First-principles data

Be3HgZn2Te6 (space group No. 156)
functional: GGA-PBEsol
remark: doubtful
ε∞ (isotropic average): 8.879
polarization-averaged long-wavelength refractive index: 2.980